Compound, Symmetry, Theory, Remark, Calculated bandgap [eV]
trigonal MgCdHg4O6, "P3m1, No. 156", B3LYP, "doubtful: the k-mesh, or the interpolation on it, may be too coarse", 0.50